{"formula": "PbSnS3", "sg": "Pnma", "case": "at 600 K", "xc": "r2SCAN+rVV10", "κ_lat [W/(m K)]": 0.92, "isotope-pure lattice thermal conductivity (LTC) [W/(m K)]": 0.93, "lattice thermal conductivity at a grain size of 100 nm [W/(m K)]": 0.79, "lattice thermal diffusivity (D_lat) [mm²/s]": 0.53, "C_V [MJ/(m³ K)]": 1.73, "heat-capacity-weighted anharmonic linewidth-to-frequency ratio in percent": 6.0}
{"formula": "Cd1 O2 S2 Sr2 Zn1", "sg": "P3m1", "case": "at T = 300 K", "xc": "DFT (r2SCAN)", "lattice thermal conductivity κ_L in the a direction [W/(m K)]": 4.7, "lattice contribution to the b-axis thermal conductivity [W/(m K)]": 4.7, "lattice thermal conductivity along the c axis [W/(m K)]": 3.1}
{"formula": "Ca1 N1", "sg": "C2/m", "case": "at T = 600 K", "xc": "DFT (r2SCAN)", "median group velocity of heat-carrying phonons along the direction of highest thermal conductivity [km/s]": 2.8, "median lifetime of heat-carrying phonons along the direction of highest thermal conductivity [ps]": 1.6}
{"formula": "Sr3CaF8", "sg": "I4/mmm", "xc": "DFT (r2SCAN)", "Frohlich constant for electrons": 3.86, "binding energy of the electron polaron [meV]": 205, "polaron-renormalized electron effective mass [m₀]": 1.3, "⟨ħω_LO⟩ [meV]": 50}
{"formula": "Ge2SiAs3", "sg": "C2/m", "case": "at 300 K", "xc": "r2SCAN+rVV10", "third-order anharmonic force in classically sampled thermal configurations as a percent of the harmonic force": 15, "percentage share of four-phonon interactions in the scattering of heat-conducting phonons": 6, "percentage of κ_lat carried by phonon coherences": 0.00}
{"formula": "Nb2 O12 S1 Si2", "sg": "Cc", "xc": "DFT (r2SCAN)", "powder SHG coefficient [pm/V]": 0.47, "largest second-harmonic generation d coefficient for all-parallel polarisations [pm/V]": 0.98, "Miller coefficient [pm/V]": 0.046}
{"formula": "Nb2 O11 P2 Sr1", "sg": "R-3m", "case": "positive charge carriers (holes)", "xc": "HSE06 + SOC", "Seebeck coefficient α for a doping density of 1e+18/cm³ at 600 K [μV K⁻¹]": 790, "Seebeck coefficient α for a doping density of 1e+19/cm³ at 600 K [μV K⁻¹]": 592, "Seebeck coefficient α for a doping density of 1e+20/cm³ at 600 K [μV K⁻¹]": 393, "Seebeck coefficient α for a doping density of 1e+21/cm³ at 600 K [μV K⁻¹]": 192}
{"formula": "O4 Ru1 Sr1", "sg": "I4_1/a", "case": "at T = 300 K", "xc": "DFT (r2SCAN)", "frequency ω at which the normalized cumulative κ_L reaches 50% [cm^-1]": 54, "frequency ω at which the normalized cumulative κ_L reaches 90% [cm^-1]": 212}
{"formula": "Al2 Pd5 U1", "sg": "I4/mmm", "xc": "DFT-PBEsol", "electrical resistivity at 300 K [μΩ-cm]": 20.0}
{"formula": "ZnInAsTe", "sg": "R3m", "case": "As 3d core level, reference: arsenic, in space group 166", "xc": "DFT (r2SCAN)", "E_B measured from E_VBM [eV]": 40.07, "binding energy shift ΔE_B [eV]": -1.63, "initial-state BE shift [eV]": -1.86, "final-state part of the XPS binding energy shift [eV]": 0.24}
{"formula": "BaPtGeO6", "sg": "P312", "case": "at 300 K", "xc": "DFT (r2SCAN)", "lattice thermal conductivity κ_L in the a direction [W/(m K)]": 5.6, "lattice contribution to the b-axis thermal conductivity [W/(m K)]": 5.6, "lattice thermal conductivity along the c axis [W/(m K)]": 2.9}
{"formula": "BaIr2P2", "sg": "I4/mmm", "xc": "PBEsol + SOC", "energy of the highest-frequency phonon mode [meV]": 53}